First-principles data

crystal & symmetry & case & functional & remark & result \\
\hline
orthorhombic HgZn₂Te₃ & Imm2 & - & DFT (PBEsol) & without LO-TO splitting & highest optical phonon frequency at Γ 183 1/cm \\
monoclinic Sc₂HfSiO₇ & Cm & V_O⁰ defect (site 5 of 5), calculated in a cell of 44 atoms & HSE06 hybrid DFT & - & average outward relaxation of the first-neighbor shell around the defect -0.033 Å; maximum host-atom displacement 0.155 Å \\
Mg2InBi & Pmmn & (001) surface, 10.5 Å film & r2SCAN meta-GGA & - & surface energy per unit area 0.30 J/m^2 \\
hexagonal YbZnSn(101̄0) slab & P6₃mc & 4.0 Å thick & DFT (PBEsol) & - & WF 3.93 eV \\
rhombohedral Pb₃Sn₂S₂Se₃(112̄0) slab & R3m & 8.4 Å thick & r2SCAN+rVV10+SOC & doubtful: it includes the strain energy of another functional's geometry & surface energy per unit area 0.34 J/m^2 \\
Pd2NiF8 & C2/m & (100) surface, 4.5 Å film & WC & not the ground state; doubtful: the result may owe much to the strain of another method's geometry & WF 7.09 eV \\
AgCu4 & P4/nmm & (001) surface, 17.1 Å film & EAM (force field) & - & surface energy per unit area 0.93 J/m^2 \\
TiTaRuCo5 & Pmm2 & - & DFT (PBEsol) & - & density of states N(E) averaged over approximately E_F ± 0.4 eV 1.222 states/eV per atom \\